First-principles data

formula & system & functional & remark & result \\
\hline
hexagonal GaN & P-Mn pair (P_N–Mn_Ga), charge 0, spin 2, about C3v symmetry, nucleus: Ga with 4 N at 1.93 to 1.98 Å, 2.86 Å from the atom with the most spin, mean of 3 alike & r2SCAN on HSE06 geometries & the sign means little, as η is near 1 & quadrupole coupling eQVzz/h of ⁶⁹Ga 7.95 MHz \\
SiHI₂ adsorbed on Si-terminated PtSi(011) (axes b < a < c) carrying 6.3 preadsorbed Cl per nm² & surface cell area 1.58 nm² & RPBE//rev-vdW-DF2 & the same calculation in rev-vdW-DF2 missed its lab check on clean surfaces & formation energy (against HI(g), SiH4(g) and H2(g)) 0.47 eV; change in adsorption energy from the clean surface (positive if weaker) 2.33 eV \\
clean (110) facet of RuO₂ & ordered monolayer of the sulfonic acid C6H6O3S (R-SO3H → RSO3* + H*, R = phenyl, H* on a surface anion), 3.4 × 10¹⁴ molecules/cm², 2 per cell & rev-vdW-DF2 & this kind of calculation missed its lab check; r2SCAN+rVV10's magnetism here may be an artefact; without spin, though the layer may be magnetic & monolayer thickness (from the uncoated surface's top atom to the molecules', not counting H) 5.4 Å \\
bare MgO(100) & F atom (bonded to Mg of the surface; one of 2 alike) of reacted NF3 (split into FN (on Mg and O) and 2 × F (on Mg)), coverage 0.71 per nm² & HSE06 ΔSCF on r2SCAN+rVV10 geometries & its lab check passed, but had no case like this; other products may be lower; less sure, as electrons probably drifted into a level that the hole pulls down & core-level F 1s binding energy (from the vacuum level of the adsorbate-free surface, calibrated to one measured line) 686.74 eV \\
polar orthorhombic (Pca21) Hf0.5Zr0.5O2 with Sc on 12.5% of the cation sites and compensating vacancies on 3.12% of the O sites & (111) film at +2% biaxial strain, one quasi-random Hf14Zr14Sc4O62 cell, uniform polarization reversal through the tetragonal structure & GGA-PBEsol & not checked against measurements; the polar phase is strongly distorted & switching barrier 11.7 meV per formula unit; energy of the reversed state relative to the start, with the dopants left in place 3.8 meV per formula unit; spontaneous polarization (half the charge switched along c) 35.3 μC/cm² \\
Si–N bond cleavage by aqueous H₂PO₄⁻ in the silicon nitride cluster model SiH(OH)₂-NHSiH₃ & microsolvated by 3 extra waters, 1 mol/L etchant, associative route & ωB97M-V/SMD//B3LYP-D4 & this method missed its lab check; ωB97M-V's Si-N barriers are far below those from measured etch rates & Gibbs energy barrier at 25 °C (largest rise from the reactants or any minimum reached first) 58.0 kJ/mol; log10 of the Eyring rate per bond in s⁻¹ (25 °C, 1 mol/L of etchant) 2.6; log10 of the second-order Eyring rate constant per bond in L mol⁻¹ s⁻¹ (25 °C, dilute limit) 2.6 \\
ZrCp(NMe2)3 adsorbed on a free monolayer of WS2 & coverage 0.72 per nm², intact & ωB97M-V//r2SCAN+rVV10 & not checked against measurements & adsorption energy (negative if bound) -0.92 eV \\
Nb at the coincidence interface of Mo(110) with N-terminated WC-type TaN(0001) & one solute atom per 1.05 nm², matched at 15:14 surface cells, rotated by 0.4°, TaN strained by 1.4% and -0.7% & RPBE & the same calculation in r2SCAN missed its lab check; an idealized interface, with no sites tried inside the TaN; the fracture surfaces are metastable & Rice-Wang change in the work of separation per solute atom (negative if embrittling) (solute on the Mo fracture surface) 0.42 eV \\
MgZnO2 (Pmc21) with Ce on 3.12% of the Zn sites (6.6×10²⁰ cm⁻³) & ordered alloy, periodic array of neutral dopants, at the undoped r2SCAN lattice, site symmetry m & r²SCAN & not checked against measurements & mean nearest-neighbor distance of Ce 2.230 Å; shortest nearest-neighbor distance of Ce 2.219 Å; longest nearest-neighbor distance of Ce 2.261 Å; displacement of Ce from the lattice site 0.11 Å; magnetic moment per dopant 1.01 μB; mean nearest-neighbor distance of the replaced atom in the undoped host 1.982 Å \\
Mo(110)/wz-Al₀.₆₇Sc₀.₃₃N(0001)/Mo(110) heterostructure under short-circuit conditions & 8 cation planes thick, ordered alloy with zigzag chains of the rarer cation, bcc Mo strained to fit the film, single domain, with 1/3 O added for each outermost cation at its top interface, polarized away from the top interface & r2SCAN+rVV10 & not checked against measurements; an interface reacted & out-of-plane zero-field polarization of the structure in the film's middle (counted from the layered hexagonal structure) 106.9 μC/cm²; electric displacement field in the film's middle 106.9 μC/cm²; out-of-plane strain in the film's middle (relative to the bulk at the same in-plane lattice) 0.1 % \\
cleavage of adsorbed Si₂H₆ into 2 surface-bound SiH₃ fragments on the (211) surface of iridium already carrying 1.6 acetylacetonate groups per square nanometer & 1.82 nm² cell, acac: acetylacetonate & optB88-vdW//rev-vdW-DF2 & not checked against measurements; it may split as it lands; a bond is so stretched that an adsorbate may be little more than its pieces; the layer rearranges into a higher form than its reference, and a lower one may exist; an adsorbed state may be short-lived; the layer has a lower arrangement that the search missed & reaction energy (each species adsorbed separately) -3.56 eV \\
the reaction SiH4* → SiH3* + H* on Si-terminated Mo3Si(110) precovered with 8.9 Cl per nm² & 1.35 nm² cell & harmonic transition-state theory on optB88-vdW//rev-vdW-DF2 & the same calculation in rev-vdW-DF2 missed its lab check on clean surfaces' barriers; the layer rearranges into a higher form than its reference, and a lower one may exist & log10 of the forward rate constant in s⁻¹ (200 °C) -4.0; log10 of the forward rate constant in s⁻¹ (300 °C) -1.6; log10 of the forward rate constant in s⁻¹ (400 °C) 0.1; log10 of the backward rate constant in s⁻¹ (300 °C, per site at unit coverages) 7.7; log10 of the reaction probability per collision from the gas (300 °C, if the layer doesn't block it) -13.4 \\